Calculated properties

| formula | space group | method | remark | mixing energy relative to Sn2S3Se and Sn2Te3Se in the Cm structure [meV per atom] |
|---|---|---|---|---|
| S2SeSn2Te | Cm, No. 8 | DFT (r2SCAN) | doubtful: it includes the strain energy of another functional's geometry | 16.42 |